Calculated properties

Crystal; Symmetry; Functional; Result
tetragonal AlIn3Y12; P4/mmm; r2SCAN meta-GGA; "mean Bader basin volume (Y) 23.7 Å³; mean Bader basin volume (In) 44.2 Å³; mean Bader basin volume (Al) 41.5 Å³"
tetragonal Ga2AgIr2MnTi2; P-4m2; r2SCAN meta-GGA; "mean Bader basin volume (Ti) 9.6 Å³; mean Bader basin volume (Mn) 12.5 Å³; mean Bader basin volume (Ir) 22.2 Å³; mean Bader basin volume (Ag) 16.0 Å³; mean Bader basin volume (Ga) 12.9 Å³"
BiMnO(PO4); P21/c; r2SCAN+U; "mean Bader basin volume (Bi) 19.7 Å³; mean Bader basin volume (Mn) 10.4 Å³; mean Bader basin volume (P) 2.8 Å³; mean Bader basin volume (O) 15.0 Å³"
rhombohedral EuFr3F6; R-3m; r2SCAN meta-GGA; "mean Bader basin volume (Fr) 41.3 Å³; mean Bader basin volume (Eu) 15.2 Å³; mean Bader basin volume (F) 18.1 Å³"